{"formula": "Cs2CaMnI6", "sg": "P-3m1", "xc": "r²SCAN+U+rVV10", "volume [Å³ per atom]": 42.2}
{"formula": "zinc manganese indium oxide (ZnMnIn2O6)", "sg": "R3", "xc": "r²SCAN+U", "site moments (Mn) [μB]": 2.68}
{"formula": "Ca2MgPt4Al3 intermetallic", "sg": "P-4m2", "xc": "DFT (r2SCAN)", "bulk modulus [GPa]": 108}
{"formula": "Sc2IrZn intermetallic", "sg": "Fm-3m", "xc": "DFT (r2SCAN)", "remark": "metallic, and in good metals electrons carry most of the heat", "electronic thermal conductivity by Wiedemann Franz at 300 K [W/(m K)]": 42, "bulk over shear modulus": 2.54, "longitudinal sound speed [km/s]": 4.84, "transverse sound speed [km/s]": 2.46, "mean sound speed [km/s]": 2.75, "Debye temperature [K]": 317, "minimum lattice thermal conductivity [W/(m K)]": 0.81}
{"formula": "LaMgNiIn3 intermetallic", "sg": "Pmma", "xc": "DFT (r2SCAN)", "colour CIELAB (L*)": 82, "colour CIELAB (a*)": 3, "colour CIELAB (b*)": 4, "colour CIELAB (C*)": 5}
{"formula": "InS", "sg": "C2/m", "xc": "r²SCAN+rVV10", "mean Bader basin volume (In) [Å³]": 20.6, "mean Bader basin volume (S) [Å³]": 26.3}
{"formula": "PuSbOSe2", "sg": "P4/nmm", "xc": "r²SCAN+rVV10", "states at Fermi level with spin-orbit coupling [per eV per atom]": 0.66}
{"formula": "K4Ru2OF10", "sg": "I4/mmm", "xc": "DFT (r2SCAN)", "mean Bader basin volume (K) [Å³]": 19.2, "mean Bader basin volume (Ru) [Å³]": 10.3, "mean Bader basin volume (O) [Å³]": 11.2, "mean Bader basin volume (F) [Å³]": 15.6}
{"formula": "beryllium aluminum selenide (BeAl2Se4)", "sg": "I-4", "xc": "DFT (r2SCAN)", "energy above hull [meV/atom]": 0.0, "cohesive energy [eV/atom]": 4.01, "density [g/cm³]": 4.01}
{"formula": "cesium cerium copper iodide (CsCeCuI6)", "sg": "C2", "xc": "r²SCAN+rVV10", "field gradient Vzz (Cs) [×10²¹ V/m²]": -2.47, "field gradient's asymmetry (Cs)": 0.97, "quadrupole coupling size (Cs) [MHz]": 0.205, "highest NQR line (Cs) [MHz]": 0.039, "field gradient Vzz (Cu) [×10²¹ V/m²]": 1.39, "field gradient's asymmetry (Cu)": 0.64}
{"formula": "C14H28CoN2O16P4", "sg": "P-1", "xc": "r²SCAN+rVV10", "volume [Å³ per atom]": 9.2}
{"formula": "hafnium zirconium indium carbide (HfZr3In2C2)", "sg": "P3m1", "xc": "DFT (r2SCAN)", "reflectance (450 nm) [%]": 47, "reflectance (550 nm) [%]": 51, "reflectance (633 nm) [%]": 50, "reflectance (650 nm) [%]": 50}
{"formula": "strontium neptunium zirconium oxide (Sr2NpZrO6)", "sg": "C2/m", "xc": "DFT (r2SCAN)", "nearest neighbours (Zr–O) [Å]": 2.10, "nearest neighbours (Np–O) [Å]": 2.23, "nearest neighbours (Sr–O) [Å]": 2.50}
{"formula": "Zn2AsPO7", "sg": "Cm", "xc": "r²SCAN shifted to the HSE06 gap", "refractive index at 589 nm (at 36° from c)": 1.75, "refractive index at 589 nm (along b)": 1.77, "refractive index at 589 nm (at 52° from a)": 1.78}
{"formula": "yttrium bismuth sulfide (YBiS3)", "sg": "P21/m", "xc": "r²SCAN+rVV10", "electron mass within layers [m_e]": 0.51, "electron density of states mass [m_e]": 0.88, "effective density of conduction states at 300 K [per cm³]": 2.1e+19, "distance to the next conduction band [eV]": 0.08, "hole mass [m_e]": 0.75, "hole mass within layers [m_e]": 0.68}
{"formula": "Li2GeSiS4", "sg": "Pmn21", "xc": "r²SCAN shifted to the HSE06 gap", "refractive index at long wavelengths": 2.45, "electronic permittivity": 6.01, "refractive index at 589 nm": 2.69, "birefringence at long wavelengths": 0.470, "birefringence at 589 nm": 0.757, "onset of direct absorption at 1 per μm [eV]": 2.86}
{"formula": "Mg8In3Ga2 intermetallic", "sg": "Cmmm", "xc": "DFT (r2SCAN)", "reflectance (450 nm) [%]": 72, "reflectance (550 nm) [%]": 68, "reflectance (633 nm) [%]": 63, "reflectance (650 nm) [%]": 63}
{"formula": "lithium magnesium oxide (Li10Mg4O9)", "sg": "P42/nmc", "xc": "r²SCAN shifted to the HSE06 gap", "refractive index at long wavelengths": 1.63, "electronic permittivity": 2.66, "refractive index at 589 nm": 1.65, "birefringence at long wavelengths": 0.009, "birefringence at 589 nm": 0.010, "Abbe number": 45}
{"formula": "MgV4O8", "sg": "Pm", "xc": "r²SCAN+U", "mean electron effective mass [electron masses]": 15.00}
{"formula": "MgCuSn2As4", "sg": "I-4", "xc": "r²SCAN+rVV10", "unscreened plasma energy of free electrons [eV]": 3.10, "least unscreened plasma energy over polarisations [eV]": 2.99, "lowest plasmon [eV]": 15.34, "sunlight absorbed by an opaque piece [%]": 65, "daylight through a 10 nm film [%]": 45, "width of hyperbolic range [eV]": 0.00}
{"formula": "Ag4Zn intermetallic", "sg": "Immm", "xc": "DFT (r2SCAN)", "reflectance (450 nm) [%]": 76, "reflectance (550 nm) [%]": 85, "reflectance (633 nm) [%]": 91, "reflectance (650 nm) [%]": 92}
{"formula": "CsCu3TiSe4", "sg": "P21/m", "xc": "r²SCAN+rVV10 shifted to the HSE06 gap", "refractive index at 589 nm (nearly perpendicular to the ab plane)": 2.73, "refractive index at 589 nm (along b)": 2.89, "refractive index at 589 nm (at 5° from a)": 3.18}
{"formula": "lithium barium neptunium selenide (LiBaNpSe3)", "sg": "Cmcm", "xc": "r²SCAN+rVV10 shifted to the HSE06 gap", "refractive index at 589 nm (along a)": 2.77, "refractive index at 589 nm (along b)": 2.55, "refractive index at 589 nm (along c)": 2.67}
{"formula": "Y3GeN2", "sg": "P63/mmc", "xc": "DFT (r2SCAN)", "nearest neighbours (Y–N) [Å]": 2.39, "nearest neighbours (Y–Ge) [Å]": 3.03}
{"formula": "AlLuCO", "sg": "P63mc", "xc": "DFT (r2SCAN)", "quadrupole coupling size (O) [MHz]": 1.26, "highest NQR line (O) [MHz]": 0.377}
{"formula": "lead hafnium titanium oxide (Pb2HfTiO6)", "sg": "I4mm", "xc": "hybrid DFT (HSE06)", "theoretical band gap [eV]": 3.43}
{"formula": "CoLaB3O7", "sg": "Cmme", "xc": "r²SCAN+U shifted to the HSE06 gap", "onset of direct absorption at 1 per μm [eV]": 4.97, "theoretical onset above band gap [eV]": 0.80, "onset of direct absorption at 10 per μm [eV]": 6.06, "direct absorption at 589 nm [per μm]": 0.00, "efficiency of an ideal solar cell 0.5 μm thick by direct absorption [%]": 0.0}
{"formula": "Hg2C2S3I4", "sg": "P21/c", "xc": "DFT (r2SCAN)", "r2SCAN gap without the coupling [eV]": 1.96}
{"formula": "Sc3Pd12Cu intermetallic", "sg": "P4/mmm", "xc": "DFT (r2SCAN)", "absorption of a small sphere in water (400 to 700 nm) [μm²/μm³]": 11, "absorption of a small sphere in water (700 to 1350 nm) [μm²/μm³]": 6.6}
{"formula": "SrMg2Zn4 intermetallic", "sg": "I4/mmm", "xc": "DFT (r2SCAN)", "resistivity times mean free path along worst axis [×10⁻¹⁶ Ω m²]": 19.7}
{"formula": "Ca3S2Cl2", "sg": "C2/m", "xc": "r²SCAN + SOC", "valence spin splitting [meV]": 0.00, "valence spin splitting coefficient α [eV Å]": 0.00, "conduction spin splitting [meV]": 0.00, "conduction spin splitting coefficient α [eV Å]": 0.00}
{"formula": "PtCuAu2 intermetallic", "sg": "P4/mmm", "xc": "DFT (r2SCAN)", "reflectance (450 nm) [%]": 54, "reflectance (550 nm) [%]": 60, "reflectance (633 nm) [%]": 63, "reflectance (650 nm) [%]": 64}